Calculations on the CH2CN* → CHCN* + H* step on a η2-CuAl(001) slab with Al/Cu termination, Miller indices referred to axes b < c < a with optB88-vdW//rev-vdW-DF2 (remark: not checked against measurements) yield a ΔrE for separately adsorbed species of 0.21 eV.